First-principles data

Crystal, System, Functional, Remark, Peak cross-section of the O K-edge absorption (1st of 5 peaks) [Mb], Peak cross-section of the O K-edge absorption (2nd of 5 peaks) [Mb], Peak cross-section of the O K-edge absorption (3rd of 5 peaks) [Mb], Peak cross-section of the O K-edge absorption (4th of 5 peaks) [Mb], Peak cross-section of the O K-edge absorption (5th of 5 peaks) [Mb]
amorphous form of InGaZnO4, "O atom (of a hydroxyl; neighbours Zn at 1.99 Å (which has 4 O), Zn at 2.04 Å (6 O), In at 2.15 Å (6 O); H at 1.007 Å; 1.01 Å from the defect) at interstitial H (charge +1; as a hydroxyl; nearest metals Zn at 2.3 Å, Zn at 2.3 Å, Zn at 2.6 Å, Zn at 2.6 Å and In at 2.8 Å), 1 eV broadening applied, energy calibrant: measured ZnO peak", r2SCAN with a full core hole, not checked against measurements; a learned potential made the glass, 0.84, 0.85, 1.02, 1.08, 0.48